- Sc3AlO6 (Cm), on the lattice of Ga3AlO6: DFT-PBE calculated smallest direct gap 2.437 eV
- In₄SeS₃ (P3m1): DFT (LDA) calculated smallest direct gap 0.612 eV
- barium hexafluorostannate (R3̄): WC calculated smallest direct gap 5.942 eV
- GaAl5PAs5 (Cm), on the lattice of InAl5PAs5: HSE06@PBE calculated smallest direct gap 2.209 eV
- Cs2Cd2Cl3Br3 (P-6m2), +3% biaxial strain in the (10-10) plane: HSE06@PBE calculated smallest direct gap 4.128 eV
- InGaSe3, sheet, +2% uniaxial strain in its plane, at right angles to a shortest lattice vector, other dimensions held: DFT-PBEsol calculated smallest direct gap 0.392 eV
- Si₂CO₆ (C222): DFT-PBEsol calculated smallest direct gap 5.978 eV
- alpha-quartz beryllium fluoride, biaxially strained by +1.5% in the (0001) plane: GW (G0W0 from PBE) calculated smallest direct gap 13.10 eV